Calculated properties

[r2SCAN meta-GGA] Cl substituting for Al at the coincidence interface of IrAl(110) with Ta-terminated WC-type TaN(0001), substituting on the most compressed Al site, one solute atom per 1.14 nm², matched at 9:16 surface cells, rotated by 5.9°, TaN strained by -0.4% and -4.2% (remark: not checked against measurements; an idealized interface, with no sites tried inside the TaN): E_seg vs. substitutional solute in bulk IrAl (E_seg < 0: segregation favored) = 0.47 eV
[r2SCAN meta-GGA] IrAl (CsCl prototype), Σ3 (111)[1-10] symmetric tilt grain boundary, Si on Al site, one solute atom per 0.62 nm² (remark: not checked against measurements): solute binding energy at the most stable site relative to a substitutional site in bulk IrAl, negative if bound = -1.06 eV
[r2SCAN meta-GGA] P substituting for Al at the metastable form of the coincidence interface of IrAl(110) with O-terminated α-quartz SiO2(0001), substituting on the most open Al site, one solute atom per 1.27 nm², matched at 10:6 surface cells, rotated by 0°, SiO2 strained by 1.4% and -0.6% (remark: not checked against measurements; an idealized interface, with no sites tried inside the SiO2; the partner has distorted; the clean interface may be only metastable; the host has moments that may be an artifact; the solute relaxes over 1 Å off that site): E_seg vs. substitutional solute in bulk IrAl (E_seg < 0: segregation favored) = -2.43 eV